We ran PBEsol on rescaled r2SCAN geometries on a freestanding (111) thin film (t = 1.1 nm) of Rh (space group Fm-3m, #225) (number of atomic layers: 5, T: 300 K, transport axis: [10-1]) (remark: not checked against measurements; functionals differ widely on its moments) and found that its ballistic-limit G/W is 26.9 G₀/nm, its ballistic conductance per unit cross-sectional area is 1.91 ×10¹⁵ S/m², its (G_bal/A)/(G_bal/A)_bulk is 0.821 and its fraction of bulk conductivity at the same constant scattering time is 0.669. When phosphorus on the hafnium site in monoclinic HfO2 (space group P21/c, #14) (charge 0, spin 1/2, about C1 symmetry, nucleus: O with 3 Hf at 2.08 to 2.14 Å, 2.8 Å from the atom with the most spin) is calculated with HSE06 (remark: this charge is never the stable one), the ¹⁷O principal hyperfine coupling constant (smallest in magnitude) is -18.6 MHz, the intermediate-magnitude principal value of the ¹⁷O hyperfine tensor is -18.7 MHz, the principal component of A(¹⁷O) with the largest absolute value is -38.6 MHz and the core-polarisation term of the isotropic ¹⁷O HFCC is 5.09 MHz. When an inhibitor layer of (dimethylamino)trimethylsilane (bound by SiMe3(NMe2) + H* → SiC3H9* + C2H7N) on amorphous SiO2 with 4.1 OH per nm² (1.45 nm² cell) is calculated with HSE06-D3(BJ)//r2SCAN+rVV10 (remark: r2SCAN+rVV10 missed its lab check on layers' densities and losses; one patch of a glass that a learned potential made; the slab has a lower form), the stepwise reaction energy per added molecule for a coverage increase from 0 to 0.7 molecules/nm² is -1.11 eV, the stepwise reaction energy per added molecule for a coverage increase from 0.7 to 1.4 molecules/nm² is -1.12 eV, the stepwise reaction energy per added molecule for a coverage increase from 1.4 to 2.1 molecules/nm² is -0.90 eV, the stepwise reaction energy per added molecule for a coverage increase from 2.1 to 2.8 molecules/nm² is -0.68 eV and the stepwise reaction energy per added molecule for a coverage increase from 2.8 to 3.4 molecules/nm² is -0.20 eV. When a surface Ru atom (bonded to H and 9 Ru; level with the adsorbate-free surface's top heavy atom; one of 4 alike) beside reacted SiH3(NMe2) (split into C2H6NSi (on Ru) and 3 × H (on Ru)) on clean (0001) surface of ruthenium (adsorbate coverage of 0.99 per nm²) is calculated with RPBE ΔSCF on r2SCAN+rVV10 geometries (remark: its lab check passed, but had no case like this; other products may be lower), the EB(Ru 3d5/2) (EF = 0, calibrated to one experimental line) is 279.70 eV and the ΔBE(Ru 3d5/2) vs. the substrate peak is -0.30 eV. We ran transition-state theory on optB88-vdW//r2SCAN+rVV10 on aniline adsorbed on TiN(111), with a full layer of F in the places of the next N (0.93 nm² cell) (remark: not checked against measurements) and found that its Arrhenius activation energy of molecular desorption at 250 °C is 0.54 eV, its decadic logarithm of the molecular desorption rate constant in s⁻¹ at 150 °C is 10.1, its decadic logarithm of the molecular desorption rate constant in s⁻¹ at 250 °C is 11.4, its decadic logarithm of the molecular desorption rate constant in s⁻¹ at 350 °C is 12.2 and its decadic logarithm of the molecular desorption rate constant in s⁻¹ at 450 °C is 12.8. We ran rev-vdW-DF2//r2SCAN+rVV10 on the reaction GeH3* → GeH2* + H* (decomposition of an adsorbed fragment; the group's H moves to a surface Si atom that is three or more bonds from its site, and its Ge atom bonds to a surface Si atom that is two bonds from its site) at the two atoms of one dimer (Ge-GeH3 and Ge-H) on otherwise clean silicon (001)-(2×1) surface (surface cell area 2.36 nm²) (remark: not checked against measurements; a bare dimer is flat rather than buckled in some state) and found that its ΔE_rxn is -0.57 eV and its reaction energy into the product at the optimal site identified is -0.97 eV. We ran r2SCAN on r2SCAN+rVV10 geometries on a C atom (bonded to 3 H and In; C-In 2.16 Å) of intact adsorbed (3-dimethylaminopropyl)dimethylindium on clean a-InGaZnO4 slab (adsorbate coverage of 0.86 per nm²) (remark: one small patch, and a learned potential made the glass; partly dissociated, with a bond stretched by over 18%; at best metastable, as a reacted form is lower) and found that its Bader charge on C in the ground state is -0.40 e, its final-state partial charge on C from Bader analysis, including the charge of the core hole is -1.22 e and its Bader electrons gained by the adsorbate upon core-hole creation (overestimates the charge transfer) is 0.12. We ran PBEsol on the band of the rock of CH3 bonded to Si (the highest in wavenumber of 3 such; 3 modes per cell) at the reacting site after the step O-H* + SiMe3(NMe2) → O-SiMe3* + HNMe2 on silicon (100)-(2×1) surface with one OH group and one hydrogen atom per dimer and the groups lined up on one side of the row (1.2 nm² supercell) (remark: the product may have lower forms) and found that its intensity-weighted centroid of the harmonic frequencies is 831 cm-1. We ran r2SCAN on the bcc W(110) / D023 Al3Zr(114) junction (stack given from the bottom upwards, 16:2 matched surface cells, coherency strain up to 1.6%, azimuthal misorientation 15° between successive crystals' close-packed rows) (remark: this method missed its lab check; an idealized interface) and found that its W_adh, Al3Zr on W is 3.82 J m⁻². We ran r2SCAN on the Σ5 (210)[001] symmetric tilt grain boundary in fluorite NiSi2 (remark: not checked against measurements; a lower structure may exist) and found that its GBE is 0.953 J m⁻² and its interfacial excess volume per unit area is 0.22 Å. We ran HSE06 on manganese on the indium site in bixbyite In2O3 (charge +1, spin 3/2, on the In site with 6 O at a mean 2.18 Å, about S6 symmetry, nucleus: In with 6 O at 2.11 to 2.22 Å, 3.82 Å from the atom with the most spin, mean of 6 alike) and found that its indium-115 quadrupole coupling constant eQV_zz/h is -137 MHz, its EFG asymmetry parameter η is 0.48, its net spin within the atom's Voronoi cell is 0.001 electrons, its net s-electron spin within the atom's projector augmented-wave sphere is 0.001 electrons, its integrated p spin density inside the atomic PAW sphere is 0.001 electrons and its Nd↑ − Nd↓ in the atom's PAW sphere is -0.001 electrons. We ran HSE06 on near-interface regular oxygen atom, a-HfO2 on a-In2O3 (3.2 Å into the amorphous HfO2 from interface 1, total charge +1, reaction: O-H → H on another O, sought towards the channel's middle) (remark: one path at one site in one model; not checked against measurements) and found that its activation barrier in the forward direction is 0.47 eV, its energy of the transition state relative to the final state is 0.87 eV and its total-energy change from initial to final state is -0.41 eV. We ran PBE0-D3(BJ)//ωB97X-D3(BJ) on gaseous LaF2 (name: lanthanum difluoride) (remark: not checked against measurements) and found that its vertical electron affinity is 0.90 eV. When the electron-attachment-induced cleavage of vapor-phase FeH(CO)2 into neutral Fe(CO)2 and the atomic hydrogen anion is calculated with CCSD(T)//ωB97X-D3(BJ) (remark: not checked against measurements; a ground state's spin is unsure; spin-contaminated), the thermodynamic threshold energy at 0 K is 1.50 eV. We ran TASK on r2SCAN geometries on bulk Ge (Fd-3m) containing Al_Ge defects at a site fraction of 0.781% (3.4×10²⁰ cm⁻³) (periodic dopants in charge state q = 0, undoped lattice parameters from r2SCAN, w/o SOC, CB edge taken as Ec(L)) (remark: not checked against measurements) and found that its Fermi velocity relative to that of the undoped band, corrected for supercell zone folding is 0.99, its unfolded spectral weight at the Fermi level is 97 %, its Al-derived fraction of the band at the Fermi level EF is 0.9 % and its percentage contribution of the replaced atom to the undoped band at the Fermi level is 0.8 %. We ran transition-state theory on HSE06-D3(BJ)//r2SCAN+rVV10 on the reaction C3H9OSi* + H2O → C3H10OSi + OH* at a full inhibitor layer of (dimethylamino)trimethylsilane (bound by SiMe3(NMe2) + H* → SiC3H9* + C2H7N; 3.0 per nm²) on hydroxylated monoclinic ZrO2 (-111) surface with a bridging OH density of 4.5 nm⁻² (A = 1.33 nm², P = 10 Pa) (remark: r2SCAN+rVV10 missed its lab check on layers' densities and losses) and found that its Arrhenius-form activation energy for release of the gaseous product from the surface at 250 °C is 0.84 eV and its log10 of the rate coefficient for desorption of the gaseous product in s⁻¹ at 250 °C is 11.5. We ran r2SCAN with spin–orbit coupling + a Boltzmann size-effect model on SnAuCu (space group I4/mmm, #139) (monocrystalline, zero surface specularity, mean over crystallographic orientations) (remark: not checked against measurements; its bulk resistivity comes from a calculation that missed its lab check) and found that its resistivity of a 5 nm wide square wire at 295 K is 37.0 μΩ-cm, its resistivity of a 10 nm wide square wire at 295 K is 24.7 μΩ-cm, its resistivity of a 20 nm wide square wire at 295 K is 18.5 μΩ-cm and its resistivity of a 50 nm wide square wire at 295 K is 14.9 μΩ-cm. We ran harmonic transition-state theory on r2SCAN+rVV10//rev-vdW-DF2 on the loss of one N atom from adsorbed CH2C(N)N to the Ni/Si-terminated NiSi(111) surface, leaving CH2CN* and N* (remark: the same calculation in rev-vdW-DF2 missed its lab check on barriers) and found that its log10 k_fwd (s⁻¹) at 200 °C is -1.2, its log10 k_fwd (s⁻¹) at 300 °C is 1.5, its log10 k_fwd (s⁻¹) at 400 °C is 3.4 and its log10 kb (s⁻¹ per site, unit coverages) at 300 °C is 1.5. We ran HSE06 on polar orthorhombic (Pca21) HfO2 with Zr on 50% of the cation sites (stress-free, Hf16Zr16O64 SQS supercell, one configuration) and found that its calculated bandgap (counting any defect levels) is 5.75 eV. When Nb(NtBu)(NEt2)3 adsorbed on hydroxylated α-Al2O3(0001), with 15.3 bridging OH per nm² (coverage 0.73 per nm², intact) is calculated with r2SCAN+rVV10, the d_min(H_ads···H_surf), nonbonded is 1.93 Å, the largest adsorption-induced change in Nb-N bond length is 0.034 Å and the largest adsorption-induced change in C-N bond length is 0.013 Å. We ran ωB97M-V//ωB97X-D3(BJ) on gaseous CHCl (name: chloromethylene) (remark: not checked against measurements; a ground state's spin is unsure) and found that its vertical electron affinity is 0.87 eV. We ran HSE06 on r2SCAN geometries on an O atom (bonded to 3 In and 1 Ga; 2.94 Å from the defect) at interstitial H (charge +1; as a hydroxyl; nearest metals Ga at 2.3 Å, Ga at 2.5 Å, Ga at 2.5 Å, In at 2.6 Å and Zn at 3.0 Å) in amorphous In-Ga-Zn oxide (In:Ga:Zn = 2:2:1) (remark: such values missed their lab check; a learned potential made the glass) and found that its oxygen-17 quadrupolar coupling C_Q is 2.84 MHz. When an O atom (neighbours Zn at 1.90 Å (which has 4 O), Zn at 1.91 Å (4 O), In at 2.00 Å (4 O); 3.73 Å from the defect) at an O vacancy (charge +2; the missing O was bonded to 1 Ga and 2 Zn; nearest metals Ga at 1.8 Å, Zn at 2.6 Å, Zn at 3.0 Å, Zn at 3.3 Å and Zn at 3.5 Å) in amorphous multicomponent oxide with In, Ga and Zn cations in a mole ratio of 1:3:6 (broadened by 1 eV, energy scale aligned to the experimental peak of ZnO) is calculated with LAK with a full core hole on r2SCAN geometries (remark: not checked against measurements; a learned potential made the glass; includes a lasting rearrangement of the glass), the cross section at the 1st of 3 maxima in the O K-edge NEXAFS spectrum is 1.04 Mb, the σ_abs at O K-edge peak 2 of 3 is 0.41 Mb and the absolute height of the 3rd of 3 oxygen K-edge absorption peaks is 0.38 Mb. When the H + Te system (two neutral atoms in free space) (lowest state found, E(AB) − E(A) − E(B)) is calculated with scalar-relativistic MP2 (remark: not checked against measurements), the interatomic potential energy U(r) at r = 0.25 Å is 687.7 eV, the interatomic potential energy U(r) at r = 0.3 Å is 463.5 eV, the interatomic potential energy U(r) at r = 0.35 Å is 320.4 eV, the interatomic potential energy U(r) at r = 0.4 Å is 227.3 eV, the interatomic potential energy U(r) at r = 0.45 Å is 165.7 eV and the interatomic potential energy U(r) at r = 0.5 Å is 123.7 eV. We ran LAK on r2SCAN geometries on an O atom (bonded to 4 Zn; 3.86 Å from the defect) at interstitial H (charge -1; as a hydroxyl; nearest metals Zn at 2.4 Å, Ga at 2.5 Å, Zn at 2.5 Å, Zn at 2.5 Å and Ga at 3.0 Å) in amorphous Ga-Zn-O with Ga:Zn = 1:2 (remark: such values missed their lab check; a learned potential made the glass; metals trap two of the electrons, and in HSE06 such forms are almost never as stable as charge +1) and found that its oxygen-17 quadrupolar coupling C_Q is -1.58 MHz. We ran PBEsol on r2SCAN+rVV10 geometries on Si on the Hf sublattice at the 180° domain boundary on (010) in polar orthorhombic HfO2 (Pca2_1, No. 29) (with the tetragonal pattern kept and the polar layers in register, at -1% biaxial strain across the polar axis, charge 0, defect at (0, 0, 0) of the non-polar parent's cell, one defect per 53 Å² of wall) (remark: not checked against measurements; the wall slides freely from some places; the wall is held partway through a step, so it depends on the defects' spacing) and found that its binding energy between defect and domain wall, Eb > 0 for attraction is 0.704 eV. When amorphous Zr2Al2O7 is calculated with r2SCAN+rVV10 (remark: a learned potential made the glass), the calculated tail-to-tail band gap is 4.26 eV. We ran CCSD(T)//ωB97X-D3(BJ) on the gas-phase ion-pair formation e⁻ + Zn(allyl)Cl → Zn(allyl)⁺ + Cl⁻ + e⁻ (remark: not checked against measurements) and found that its thermodynamic threshold energy at 0 K is 8.05 eV. When the gas-phase reaction [InH2(NEt2)]2 → 2 InH2(NEt2) is calculated with ωB97M(2)//PBE0-D3(BJ) (remark: not checked against measurements), the dissociation enthalpy ΔH at 298 K is 210.0 kJ mol⁻¹. When a C atom (in C2H5; bonded to 3 H and C, and to Ru of the surface) of reacted ZnEt2 (split into C2H5Zn (on Ru) and C2H5 (on Ru)) on bare RuAl(110) (coverage 1.00 per nm²) is calculated with RPBE ΔSCF on r2SCAN+rVV10 geometries (remark: its lab check passed, but had no case like this; other products may be lower), the EB(C 1s) (EF = 0, calibrated to one experimental line) is 285.11 eV. When an O atom (bonded to 3 Hf at 2.02 to 2.29 Å; 2.1 Å from the defect's centre; 5.6 Å into the amorphous HfO2 from the interface) at an O vacancy (charge +2; 5.8 Å into the amorphous HfO2 from the interface) in a stack of amorphous HfO2 on amorphous InGa3Zn2O8 is calculated with r2SCAN ΔSCF on HSE06 geometries (remark: atoms' shifts narrowly missed their lab check; one small model of the interface; includes this model's interface dipole), the O 1s core-electron binding energy shift (ΔCEBE), zeroed at the interior average of the amorphous InGa3Zn2O8 film without the defect is -0.36 eV. When the reaction Ta((CH3)3CN)* → Ta(CH3C(CH2)(CH3)N)* + H* on N-terminated ε-TaN(10-11) is calculated with rev-vdW-DF2, the C-H bond length in the transition state (breaking bond) is 1.43 Å, the ν_imag of the transition state (magnitude, slab frozen) is 1067 cm-1, the net Bader charge on the adsorbate in the activated complex is -0.03 e and the ZPE(TS) − ZPE(reactant state) is -0.13 eV.